Calculated properties

We ran rev-vdW-DF2//r²SCAN+rVV10 on initially bare Ge(100), with buckled dimers (p(2×2)), after adsorbing 1.6 I per nm² (1.28 nm² cell) (remark: r2SCAN+rVV10 missed its lab check on level shifts) and found that its ΔE_vac vs. the unmodified surface (referenced to the potential deep in the slab) is 0.39 eV.
When α-quartz SiO2(10-10) with 7.6 vicinal silanols per nm², after adsorbing 0.8 HF per nm² (A = 1.31 nm² per surface cell) is calculated with HSE06//r²SCAN+rVV10, the ΔE_vac vs. the unmodified surface (referenced to the potential deep in the slab) is 0.01 eV.
When β-Si3N4(10-10) carrying NH2 at 4.5 per nm² and NH at 4.5 per nm², with 0.8 NH2 per nm² converted to Cl (A = 1.32 nm² per surface cell) is calculated with RPBE//r²SCAN+rVV10, the ΔE_vac vs. the unmodified surface (referenced to the potential deep in the slab) is 0.32 eV.
We ran r²SCAN+rVV10 on HCl-treated bixbyite Y2O3(111) (bare before treatment, 9.3 HCl/nm² adsorbed) (A = 1.94 nm² per surface cell) (remark: a rebuilt layer, which a real surface needn't reach) and found that its ΔE_vac vs. the unmodified surface (referenced to the potential deep in the slab) is 1.50 eV.
When F/Si(111), coverage 5.2 F nm⁻², adsorbed on the clean 2×2 adatom/rest-atom reconstruction (A = 1.53 nm² per surface cell) is calculated with RPBE//r²SCAN+rVV10 (remark: a rebuilt layer, which a real surface needn't reach; r2SCAN+rVV10 missed its lab check on level shifts), the ΔE_vac vs. the unmodified surface (referenced to the potential deep in the slab) is 0.82 eV.
When GaN(10-10) terminated by one F per top Ga and one H per top N, with 2.0 N/nm² substituted by 3 F apiece (A = 0.99 nm² per surface cell) is calculated with HSE06//r²SCAN+rVV10 (remark: a rebuilt layer, which a real surface needn't reach), the ΔE_vac vs. the unmodified surface (referenced to the potential deep in the slab) is 0.85 eV.
When I/4H-SiC(11-20) at 7.5 I per nm², starting from the bare surface (A = 1.07 nm² per surface cell) is calculated with HSE06//r²SCAN+rVV10 (remark: r2SCAN+rVV10 missed its lab check on level shifts), the ΔE_vac vs. the unmodified surface (referenced to the potential deep in the slab) is -0.17 eV.
We ran RPBE//r²SCAN+rVV10 on initially bare MgO(100), after replacing 5.7 O per nm² by S (1.41 nm² cell) (remark: a rebuilt layer, which a real surface needn't reach) and found that its ΔE_vac vs. the unmodified surface (referenced to the potential deep in the slab) is 2.00 eV.